Σ51(551)[1-10] symmetric tilt GB in fcc Rh | DFT (r2SCAN) | distance from the center of the largest interstitial hole to the nearest nucleus: 2.05 angstrom
Σ33 [1-10](554) symmetrical tilt grain boundary in body-centered cubic tungsten | DFT (r2SCAN) | distance from the center of the largest interstitial hole to the nearest nucleus: 2.20 angstrom